Computed values

optB86b-vdW run on BaCaW2O8 (I-4) (remark: doubtful: it includes the strain energy of another functional's geometry) finished: formation energy = -2.79 eV per atom
LDA run on PtS2Se2Sn (Pm), atomically thin sheet, 1 layer (remark: doubtful: it includes the strain energy of another functional's geometry) finished: formation energy = -0.39 eV per atom
PBE run on ordered W0.5Mo0.5Te2 (Pmma), atomically thin sheet, 1 layer (remark: doubtful: it includes the strain energy of another functional's geometry) finished: formation energy = -0.18 eV per atom
PET-OMAD-S (machine-learned potential) run on NbW3Se8 (niobium tungsten selenide) (Pmm2) (remark: doubtful: it includes the strain energy of another functional's geometry) finished: formation energy = -0.67 eV per atom
vdW-DF-cx run on Na2CoGaO4 (sodium cobalt gallium oxide) (C2/m) (remark: doubtful: it includes the strain energy of another functional's geometry) finished: formation energy = -1.74 eV per atom
SevenNet-l3i5 (machine-learned potential) run on Ba2AlAs (barium aluminum arsenide) (Amm2) finished: formation energy = -0.65 eV per atom
PET-MAD-S 1.6 (machine-learned potential) run on LiMgF3 (lithium magnesium fluoride) (Cmcm) finished: formation energy = -3.51 eV per atom
PBE run on ordered Sc0.5Al0.25In0.25N (Pmm2) (remark: doubtful: it includes the strain energy of another functional's geometry) finished: formation energy = -1.25 eV per atom